Simulation summary

Within PBE+D3(BJ), molybdenum(IV) telluride (P21/m, No. 11) (under biaxial strain of +1% in the (001) plane) is found to have a DOS within ~0.4 eV of EF of 0.373 states/eV per atom, a strain energy per atom of 2.243 meV per atom and a mean in-plane normal stress in the tension-positive convention of 1.511 GPa.
Within PBE, ordered Hf0.5Zr0.5NbO4 (Pm, No. 6) (remark: doubtful) is found to have a DOS within ~0.4 eV of EF of 0.448 states/eV per atom.